Computed values

InN, Y incorporated on the In sublattice, neutral by DFT (PBEsol) (remark: the host's gap nearly or wholly closes in this functional) → Y–N bond-stretching force constant (3 nearest N neighbours) 7.9 eV/Å², k_stretch(Y–N) for the 4th nearest N 7.2 eV/Å²